| Crystal | Space group | Method | Theoretical band gap [eV] |
|---|---|---|---|
| BaCaW₂S₈ | I4̄, #82 | DSH | 2.5 |
| Cs₃Au₂I | P4/mmm, #123 | DFT-PBEsol | 1.5 |